First-principles data

Bi4V2O11 (P21) by r²SCAN -> mean Bader basin volume (Bi) 20.9 Å³, mean Bader basin volume (V) 7.6 Å³, mean Bader basin volume (O) 16.5 Å³
TiNb3Al4 (Pmn21) by r²SCAN -> interband ε2 (0.5 eV) 57, interband ε2 (0.75 eV) 42, interband ε2 (1 eV) 36, interband ε2 (1.25 eV) 33, interband ε2 (1.5 eV) 29, interband ε2 (2 eV) 25
Ta2Se9 (C2/c) by r2SCAN+rVV10 -> energy of formation -0.5 eV/atom
PtAs (P-3m1) by r²SCAN -> field gradient Vzz (As) 9.84 ×10²¹ V/m², field gradient's asymmetry (As) 0.00, quadrupole coupling size (As) 74.0 MHz, highest NQR line (As) 37.0 MHz
Ba5SrMg6 (Immm) by r²SCAN -> energy of formation 0.0 eV/atom
TlSb3S5 (P21/c) by r2SCAN+rVV10 -> energy of formation -0.4 eV/atom
CaYPd4 (F-43m) by r²SCAN -> elastic constant (C11) 156 GPa, elastic constant (C12) 98.2 GPa, elastic constant (C44) 51.7 GPa
La3Ru2 (R-3c) by r²SCAN -> mean Bader charge (La) 1.07 e, mean Bader charge (Ru) -1.60 e
K4Ge2O[B4O8(OH)]2 (C2/c) by r²SCAN -> field gradient Vzz (Ge) -6.50 ×10²¹ V/m², field gradient's asymmetry (Ge) 0.67, quadrupole coupling size (Ge) 30.8 MHz, highest NQR line (Ge) 4.94 MHz, field gradient Vzz (H) 3.70 ×10²¹ V/m², field gradient's asymmetry (H) 0.06
La2Ni4IrGe3 (P-4m2) by r²SCAN -> states at the Fermi level per eV per atom of its element (La 5d) 0.58, states at the Fermi level per eV per atom of its element (La 4f) 0.082, states at the Fermi level per eV per atom of its element (Ni 3d) 0.87, states at the Fermi level per eV per atom of its element (Ir 5d) 1.42, states at the Fermi level per eV per atom of its element (Ge 4s) 0.050, states at the Fermi level per eV per atom of its element (Ge 4p) 0.43
Nb4SiBi2 (I4/mcm) by r²SCAN -> bulk modulus 119 GPa
RbAgIBr6 (Imm2) by r2SCAN+rVV10 shifted to the HSE06 gap -> refractive index at long wavelengths 2.44, electronic permittivity 5.95, refractive index at 589 nm 2.68, birefringence at long wavelengths 1.076, birefringence at 589 nm 1.525, onset of direct absorption at 1 per μm 1.28 eV
falottaite (MnC2O4·3H2O) by r2SCAN+U+rVV10 -> net moment 0.0 μB/atom
Ag5Al (Cm) by r²SCAN -> volume 17 Å³/atom
Rh4Ir5 (I4/mmm) by r²SCAN -> interband ε2 (0.5 eV) 203, interband ε2 (0.75 eV) 85, interband ε2 (1 eV) 58, interband ε2 (1.25 eV) 48, interband ε2 (1.5 eV) 44, interband ε2 (2 eV) 38
C6H5CuN4O2S (P21/c) by r2SCAN+rVV10 -> elastic constant (C46) -4.2 GPa